DFT results

Compound	System	Theory	Remark	Zinc-67 quadrupolar coupling C_Q [MHz]
amorphous phase of InGaZnO4 (270 K/ps quench)	Zn atom (bonded to 4 O at 1.90 to 2.11 Å) (the higher in coupling of 2 such), pristine, quenched model 2	r2SCAN with semicore states	such values missed their lab check; a learned potential made the glass	41.0